initially bare Al(111), after adsorbing 4.8 N per nm², reaction NH3(g) → N(surface) + 3/2 H2(g), 0.83 nm² cell by RPBE//r2SCAN+rVV10 (remark: r2SCAN+rVV10 missed its lab check; a rebuilt layer, which a real surface needn't reach) => average reaction energy from zero to this coverage -0.17 eV
AlMe2Cl adsorbed on amorphous Si3N4 with 4.3 F and 4.3 NH per nm², coverage 0.86 × 10¹⁴ cm⁻², molecular state by RPBE-D3//r2SCAN+rVV10 (remark: not checked against measurements; one small patch, and a learned potential made the glass; the surface is metastable, as it has a lower form) => energy of adsorption from one-half of an isolated [(CH3)2AlCl]2 molecule -0.57 eV
InGaZnO4 in a low-density amorphous state at 4.75 g/cm³, O atom (neighbours Zn at 2.01 Å (which has 3 O), Ga at 2.03 Å (3 O), In at 2.16 Å (5 O), In at 2.40 Å (6 O); 2.63 Å from the defect) at an O vacancy holding one H (charge -1; as H on metal; the missing O was bonded to 2 Ga and 1 Zn; nearest metals Zn at 1.7 Å, Ga at 1.7 Å, Ga at 2.9 Å, Ga at 3.5 Å and In at 3.8 Å) by r2SCAN ΔSCF (remark: not checked against measurements; a learned potential made the glass; metals trap two of the electrons, and in HSE06 such forms are almost never as stable as charge +1; without the cell's charged background, about 0.2 eV higher per unit of positive charge) => O 1s XPS binding energy shift vs. the mean over O atoms in the defect-free film -0.35 eV
reaction Co(Cp)* → Co(cyclo[CCHCHCHCH])* + H* on Si-terminated CoSi2(111) by r2SCAN+rVV10//rev-vdW-DF2 (remark: the same calculation in rev-vdW-DF2 missed its lab check) => barrier height from the adsorbed reactant to the transition state 1.92 eV
pair of neutral Sr and Rh atoms in vacuum, lowest electronic state found, relative to the separated-atom limit by scalar-relativistic Hartree-Fock (remark: not checked against measurements) => V(r = 2.2 Å) 1.512 eV
zinc-blende ZnSe [F-43m], interstitial Ta by r2SCAN meta-GGA => nearest-neighbour Ta–Se distance, charge state +3 2.70 angstrom, nearest-neighbour Ta–Zn distance, charge state +2 2.71 angstrom, nearest-neighbour Ta–Zn distance, charge state +1 2.51 angstrom
reaction MoCp2* + O* → Mo(cyclo[CCHCHCHCH])(Cp)* + OH* on Mo(111) by RPBE//rev-vdW-DF2 => transition-state energy relative to the separately adsorbed reactants 0.99 eV
the gas-phase reaction Sb(SiMe3)3 → Sb(SiMe3)2 + SiMe3 by a collision-limit estimate on r2SCAN-D4//PBE0-D3(BJ) (remark: not checked against measurements) => upper bound on log10(k∞/s⁻¹) at 200 °C -6.9, upper bound on log10(k∞/s⁻¹) at 300 °C -2.1, upper bound on log10(k∞/s⁻¹) at 400 °C 1.2
the reaction Pt(CH2CHCH2)2(g) + SiH2I2(g) → PtSi(s) + 2 CH3CHCH2(g) + I2(g) by CCSD(T) with measured sublimation enthalpies and rev-vdW-DF2's formation energy of the solid => reaction enthalpy ΔH at T = 298 K -2.05 eV
Ge–H bond rupture by F⁻(aq) in the Ge model cluster GeH(GeH3)2–H, 2 additional explicit water molecules, 1 M etchant, direct pathway without adduct formation by LC-ωPBE-D3(BJ)/SMD//B3LYP-D4 (remark: this method missed its lab check) => G_rel of the reactant complex (RC) at 25 °C, with the infinitely separated reactants set to zero 29.3 kJ/mol, transition-state Gibbs energy with respect to the separated reactants at 25 °C (Ge-F bond forming, Ge-H bond breaking, hydrogen transfer) 172.0 kJ/mol, Gibbs free energy change from the separated reactants to the product complex at 25 °C 49.5 kJ/mol
HfO2 [Pca21], Si on Hf's site next to interstitial H, charge +1, C1 symmetry, local vibrational mode: the highest of 2, mainly a stretch of O-H by r2SCAN meta-GGA (remark: rough, as the stretch pulls hard on its neighbours) => mode frequency (harmonic) 3446 cm⁻¹, harmonic vibrational frequency of the deuterated defect (H → D) 2506 cm⁻¹, ω_harm (¹⁶O→¹⁸O, one O at 0.98 Å from defect H) 3436 cm⁻¹
vacuum-separated ZrO2 (110) slab containing 6 cation planes and constructed from the tetragonal structure (space group P42/nmc), hkl in the 3.6 × 3.6 × 5.2 Å cell setting, 1 H2O/26 Å² adsorbed on each face by one-shot HSE06 on r2SCAN+rVV10 orbitals and geometries (remark: not checked against measurements; it may have no barrier to the lower form; sensitive to the arrangement of H; only metastable; the k-mesh can miss a band edge) => bulk-based electron affinity of the surface with the higher vacuum level 2.12 eV, electron affinity E_vac − EC (bulk EC, lower of the two faces' vacuum levels) 2.04 eV
clean ruthenium (0001) surface, reaction Hf(NEtMe)4 → C12H31HfN4* + H* (by C-H scission; Hf(NEtMe)4 = tetrakis(ethylmethylamido)hafnium) at a full inhibitor layer of 3-hexyne (bound by hexyne → C6H9* + ½ H2; 3.2 per nm²), less one molecule per cell,, at a gas pressure of 10 Pa, in a 1.57 nm² simulation cell by transition-state theory on r2SCAN+rVV10 (remark: not checked against measurements; a product has no bond to the surface, and might desorb; an unconfirmed saddle; with estimated vibrations) => log10 of the reverse rate constant in s⁻¹ at 250 °C 8.5
alpha-Al2O3 [R-3c], Cl on O's site next to interstitial H, charge +2, atom: Al with 5 O at 1.81 to 2.02 Å and 1 Cl at 2.13 Å, 2.1 Å from the defect by PBEsol ΔSCF on r2SCAN geometries (remark: such values missed their lab check, which had only other elements) => Al 2p core-level shift relative to the perfect crystal 0.64 eV
trifluoroacetylacetone (enol) adsorbed on α-quartz SiO2(0001) with 9.7 geminal silanols per nm², coverage 0.70 × 10¹⁴ cm⁻², molecular state by r2SCAN+rVV10 => adsorbate net charge from Bader analysis 0.02 e, adsorption-induced vacuum level shift -0.50 eV
*CH2CCH → *CHCCH + *H over W(110) by RPBE//rev-vdW-DF2 (remark: not checked against measurements) => reaction energy at infinite separation of the adsorbed species -0.09 eV
wurtzite GaN with 25% Sc on the cation sublattice, zero external stress, random alloy modelled by one Ga36Sc12N48 SQS, no domain walls by HSE06 hybrid DFT (remark: not checked against measurements) => elastic modulus C11 307 GPa, elastic modulus C12 139 GPa, elastic modulus C13 118 GPa, elastic modulus C33 273 GPa, elastic modulus C44 85 GPa
a-Co20Al80, melt-quench model by LDA on PBEsol geometries (remark: a learned potential made the glass) => density of states at the Fermi energy N(EF) 0.37 states/(eV atom)
gaseous GaH3(PMe3), name: trihydrido(trimethylphosphine)gallium by ωB97X-D3(BJ) => Ga–H interatomic distance (central atom to ligand) 1.585 angstrom, gallium–phosphorus distance 2.415 angstrom, H–Ga–H valence angle 117 °, H–Ga–P valence angle 100 °
TiO2:Ga (anatase, 3 Ga_Ti and 1 Ga_int in 16 formula units), most stable of the configurations tested, unstressed P1 structure, axes as in ideal anatase with a ≤ b, single-domain constant-strain values at 0 K by DFT-LDA (remark: the same calculation in r2SCAN+rVV10 missed its lab check) => ⟨εs⟩ 41.6, static dielectric constant along a 42.8, static εr along b 57.3, c-axis static dielectric constant 24.7
Si(100)-(2×1) with the dangling bond of every dimer atom saturated by one H, C atom (in C13H17HfO; bonded to H, 2 C and Hf; one of 8 alike) of the adsorbed product of the step Si-H* + Hf(MeCp)2Me(OMe) → Si-Hf(MeCp)2(OMe)* + CH4, surface coverage 0.85 nm⁻² by r2SCAN on r2SCAN+rVV10 geometries (remark: the product may have lower forms) => Bader atomic charge q(C) in the electronic ground state -0.13 e, net Bader charge of the core-ionized carbon atom, core-hole charge included -1.28 e, increase in the adsorbate's Bader electron population with the core hole (an overestimate of the charge transfer) 0.22, peak-to-peak variation of the initial-state carbon 1s shift among like atoms 0.31 eV
zinc-blende indium(III) phosphide, Mo_In, charge state +1, 2 unpaired electrons by r2SCAN meta-GGA => onsite force constant Φii of the molybdenum atom along any direction 15.2 eV/Å²
gas-phase dissociation InMe2F → InMeF + CH3 by r2SCAN-D4//ωB97X-D3(BJ) (remark: not checked against measurements) => bond cleavage energy at 0 K 2.37 eV
Si-doped InAs (F-43m, 6.25% of In sites substituted, 1.1×10²¹ cm⁻³), periodically arranged neutral impurities, cell dimensions from r2SCAN+rVV10 for the undoped crystal, no spin-orbit interaction by r2SCAN meta-GGA (remark: not checked against measurements) => penetration of the Fermi level into the rigid conduction band of the undoped host filled with as many electrons 1.450 eV, rigid-band density of states at the Fermi level of the undoped host at the same electron concentration 5.3e+21 per eV per cm³
fcc Cu(110) roughened by a compact island of about half a monolayer of its own atoms, simulation cell covering 108 Å² of surface by r2SCAN meta-GGA (remark: not checked against measurements) => k∥-conserving fraction of electron reflection 0.53, probability of electron reflection into another band 0.00
C2H4 adsorbed on RhAl(110) exposing both Al and Rh atoms by optB88-vdW//rev-vdW-DF2 (remark: the same calculation in rev-vdW-DF2 missed its lab check) => chemisorption or physisorption energy (negative if bound) -1.03 eV, reaction energy of formation from gaseous CH4 and gaseous H2 1.28 eV
oxidative attack of aqueous ClO⁻ on the Si–Ge bond of the Si(GeH3)(OH)2–GeH3 cluster model of SiGe, multistep oxidation in 1 M etchant with 3 extra explicit solvent waters by PBE0-D3(BJ)/SMD//B3LYP-D4 (remark: this method missed its lab check; the vibrations don't confirm a saddle) => G(TS1) − G(separated reactants) for Si–O formation at 25 °C 45.0 kJ/mol
SiO2 on Si(001), Si dangling bond (backed by three Si, a model of the Pb1 centre) with added H near the interface, 0.7 Å into the Si from interface 2 by HSE06 hybrid DFT (remark: one site in one model; a lower structure may be missing; this method missed its lab check) => defect passivation energy with chemical potentials set by H2 molecules (Fermi energy at Si midgap, negative if exothermic) -1.22 eV
HfZrO4 [Pc], vacancy of Hf next to a vacancy of O, polar orthorhombic phase, Hf and Zr in alternate (001) planes, charge -1, spin 1/2, on the O site with 2 Hf and 1 Zr at a mean 2.11 Å, about C1 symmetry, nucleus: Zr with 7 O at 2.04 to 2.29 Å, 2.1 Å from the atom with the most spin by r2SCAN on HSE06 geometries (remark: this charge is never the stable one) => CQ(⁹¹Zr) -25.2 MHz, local spin population from Voronoi analysis -0.015 electrons
amorphous oxide with a metal composition of In:Ga:Zn = 3:1:2, In atom (bonded to 6 O; to 5 O without the defect; 3.91 Å from the defect) at interstitial H (charge -1; as H on metal; nearest metals Ga at 1.6 Å, In at 2.2 Å, Zn at 3.2 Å, Zn at 3.3 Å and Zn at 3.3 Å) by LAK on r2SCAN geometries (remark: such values missed their lab check, which had only other elements; a learned potential made the glass; usually not the lowest form at this charge) => ¹¹⁵In quadrupolar coupling constant C_Q -188 MHz
YAl3N4 [Cm], Ni on Al's site, an ordered alloy, on the 2a site with 4 N neighbours at a mean 1.96 Å, with the pure elements as reservoirs by r2SCAN with HSE06 band edges (remark: not checked against measurements) => defect formation energy at mid-gap 4.22 eV, defect charge state q (EF at midgap) -1 e
the gas-phase ion-pair formation e⁻ + InCpMe2 → InCpMe⁺ + CH3⁻ + e⁻ by r2SCAN-D4//ωB97X-D3(BJ) (remark: not checked against measurements) => thermochemical onset at 0 K 8.34 eV